First-principles data

Q: What does r2SCAN give for CaBiSbTiO6 [R3] (remark: doubtful: the cell and its end members may not have kept one structure)?
A: The ΔH_mix relative to CaBi₂TiO₆ (R3) and CaSb₂TiO₆ (R3) is 34.17 meV/atom.